With rev-vdW-DF2, we obtain for SnZnGe2O6 (R3, rhombohedral) a calculated E_gap of 2.31 eV.
Calculations on Mg3Lu4Al (P4/mmm) with GGA-PBEsol yield a calculated E_gap of 0.00 eV.
With HSE, we obtain for ordered Hf0.2Ti0.8N (I4/mmm, tetragonal) (+2.25% strain applied along the [110] axis) a calculated E_gap of 0.00 eV.
Calculations on Hf2TaB6 (P6/mmm, hexagonal) with SCAN yield a calculated E_gap of 0.00 eV.
Calculations on CdZnGeSe4 (I-4, tetragonal) (-4.5% isotropic strain within the (001) plane) with r²SCAN0 yield a calculated E_gap of 2.68 eV.
With HISS, we obtain for VMo2Se2Te4 (P3m1, trigonal) (constrained to the HfMo2Se2Te4 lattice) a calculated E_gap of 0.00 eV.
With HSE, we obtain for HgSnBi2 (Pmmn, orthorhombic) a calculated E_gap of 0.00 eV.
With GGA-PBEsol, we obtain for CeAgCd2 (Pm-3m) a calculated E_gap of 0.00 eV.